* bcc Cr, (001) surface plane, 12.7 Å thick film: vdW-DF2 (remark: doubtful: it includes the strain energy of another functional's geometry) specific surface energy 2.4 J/m²; vs experiment: Cr (Im-3m): mean surface energy = 2.3 J/m² (solid at melting point)
* Li8SO3 [Pm-3m]: PET-OMat-S+D3(BJ) (machine-learned potential) volume 9 Å³ per atom